| Formula | Symmetry | Method | States at the Fermi level [per eV per atom] |
|---|---|---|---|
| Co2AgZn3 | No. 65 | DFT (r2SCAN) | 0.24 |
| Zr2Pd9Cu | P4/mmm | DFT (r2SCAN) | 0.48 |
| ScZrFeIr | F-43m | DFT (r2SCAN) | 0.36 |
| HfPd2 | No. 63 | DFT (r2SCAN) | 0.42 |
| La2Ir4CuAs3 | P-4m2 | DFT (r2SCAN) | 0.32 |
| Eu2Cu5Al5 | No. 47 | DFT (r2SCAN) | 0.58 |
| Co2MnGa | No. 123 | DFT (r2SCAN) | 0.66 |
| Ba5Ge2Si | No. 140 | DFT (r2SCAN) | 0.35 |
| Y5Si4 | No. 14 | DFT (r2SCAN) | 0.60 |
| Ca3MgRh8 | No. 160 | DFT (r2SCAN) | 1.06 |
| La2NiCuCd4 | Amm2 | DFT (r2SCAN) | 0.35 |
| Ca3AuSi3 | No. 12 | DFT (r2SCAN) | 0.22 |